Ag3IF3 [C2/m] by r2SCAN => unscreened plasma frequency 2.08 eV, √⟨v_F²⟩ 2.09 ×10⁵ m/s, figure of merit ρ0λ 28.5 ×10⁻¹⁶ Ω m², smallest principal plasma frequency 0.33 eV, maximum plasma frequency 3.37 eV, ρλ product along the best axis 12.1 ×10⁻¹⁶ Ω m²